Simulation summary

formula  space group  case  functional  result
AgGe<sub>2</sub>As<sub>3</sub>  Cc  -  r2SCAN  magnetic moment 0.00 Bohr magnetons per atom
SiPN<sub>3</sub>  P2<sub>1</sub>  -  r2SCAN  calculated Kane energy at the minimum direct band gap 0.60 eV
La4Cu3Bi8  P-4m2  -  r2SCAN  bulk modulus 60 GPa
Fe<sub>5</sub>Ni<sub>2</sub>  I4/mmm  -  r2SCAN, with independent particles  extinction coefficient k of the film at 365 nm 2.90; 365 nm refractive index (RI) of the film 2.36
Sc<sub>3</sub>AlO<sub>6</sub>  R-3  (21-34) face  r2SCAN+rVV10  E<sub>surf</sub> 1.71 J m-2
Heusler Cu2TiIn  Fm-3m  (111) surface  r2SCAN  work function Φ 4.59 eV
Hg2SnSiP4  I-4  (100) surface  r2SCAN  E<sub>surf</sub> 0.69 J m-2
La<sub>5</sub>Ni<sub>6</sub>  Cmmm  -  r2SCAN  r2SCAN plasma frequency 3.23 eV; r2SCAN resistivity of a square wire of width 8 nm at room temperature 73.3 μΩ·cm; ρ<sub>ph</sub>(77 K) from Ziman's resistivity formula 18.10 μΩ·cm; Drude momentum relaxation time at room temperature calculated with r²SCAN 5.6 fs; r2SCAN relative temperature coefficient of the electron-phonon resistivity, d(ln ρ)/dT, at room temperature 0.342 % per K; maximum-to-minimum directional resistivity ratio from the r²SCAN functional 3.10